Simulation summary

According to DFT-PBEsol, an Au atom occupying a Co lattice site (AuCo) in CoNiCuSi (space group No. 216) (1 of 8 replaced) has a lattice parameter a of 5.578 angstrom, an average distance from the impurity site to the 8 nearest atoms of 2.524 angstrom and a change in cell volume per atom of 2.811 %.

According to r2SCAN+D3(BJ), an Ag atom occupying a Sr lattice site (AgSr) in SrCa2WN4 (space group No. 31) (1 of 4 replaced) (remark: doubtful: it includes the strain energy of another functional's geometry) has a ΔE_sub of 5.08 eV.

According to EAM (force field), ordered W1.5Mo1.5Al (space group No. 25) has a bulk modulus B_0 of 262 GPa.

According to r2SCAN+D3(BJ)-ATM, O substituting for F (3-fold site) in Rb3LuF6 (space group C2/m) (1 in 18) has a total spin moment m_s of the cell of 1 Bohr magnetons and a maximum local spin moment of 0.882 Bohr magnetons.

According to DFT-HSE06, the (001) facet of protactinium tetrachloride (PaCl4) (space group No. 141) (13.1 Å thick layer) has a magnetic moment per atom of 0.20 μB/atom.

According to PBEsol+DMFT, Ta3Mo4Cr (space group No. 123) has a largest local d moment surviving at long times in the paramagnet of 0.108 Bohr magnetons and a largest instantaneous d-electron local moment of 1.950 Bohr magnetons.

At the N12 level, the (11-20) facet of RbCdInCl6 (space group No. 149) (6.7 Å thick layer) shows a calculated smallest valence-to-conduction band gap at the same k-point of 3.347 eV.

At the DFT-HSE06 level, KI2 (space group C2/m) shows a calculated band gap of 2.79 eV.